Computed values

Within r²SCAN, a (110)-oriented surface of half-Heusler IrTiAs (6.2 Å thin film) is found to have a theoretical band gap of 0.00 eV.

The neutral Sb vacancy (site 5 of 6) in Al3GaIn2Sb6 (space group Pm, No. 6) (24 atoms per supercell, pure elements as reference) was studied in PBEsol, where its formation energy equals 2.50 eV.

Within HSE06, a Sn-for-Sb substitution in ZnCaSbH (space group R3m, No. 160) (25% Sn doping) is found to have a theoretical gap between filled and empty levels of 0.000 eV.

Within SCAN, NaCu4Se2S2 (space group P3m1) (remark: doubtful: it includes the strain energy of another functional's geometry) is found to have an energy of mixing from NaCu4S4 and NaCu4Se4 in the P-3m1 structure of 10.22 meV/atom.

A Ni-for-Cu substitution in SnCuBa (space group P-6m2, No. 187) (substituted fraction x = 1/8) was studied in HSE06, where its density of states within about 0.4 eV of the Fermi level equals 0.604 states/eV per atom.

A Sr-for-Nb substitution in monoclinic NbYO4 (substituted fraction x = 1/4) was studied in LDA, where its net spin moment of the cell equals 3 μB and its largest spin moment on one atom equals 0.335 μB.

Neutral Co on the Sc site in Al3CoSc2 (space group P63/mmc, No. 194) (calculated in a cell of 36 atoms) was studied in r²SCAN (remark: doubtful: the cells may be in different spin or electronic states, so their differences needn't come from the stated change), where its density of states within about 0.4 eV of the Fermi level equals 0.556 states/eV per atom.

Within PBEsol, a (010)-oriented surface of Tl3SeF (space group P21/m, No. 11) (8.4 Å thin film) is found to have a surface energy of 0.15 J/m2.

Within r²SCAN, a Sb-for-Se substitution (site 1 of 4) in Pt5Se8Te2 (space group P-1, No. 2) (substituted fraction x = 1/16) (remark: doubtful: it includes the strain energy of another functional's geometry) is found to have a substitution energy of 0.08 eV.

A (001)-oriented surface of Mo6W5V (space group Immm, No. 71) (19.9 Å thin film) was studied in HSE06 (remark: doubtful), where its density of states within about 0.2 eV of the Fermi level equals 0.471 states/eV per atom.

A (010)-oriented surface of Bi2SSe2 (space group Pnma, No. 62) (8.1 Å thin film) was studied in vdW-DF2 (remark: doubtful: it includes the strain energy of another functional's geometry), where its surface energy equals 0.26 J/m2.

Within OFR2, a F-for-O substitution in Sc6Y2O (space group Fm-3m, No. 225) (substituted fraction x = 1/4) is found to have a density of states within about 0.4 eV of the Fermi level of 1.488 states/eV per atom.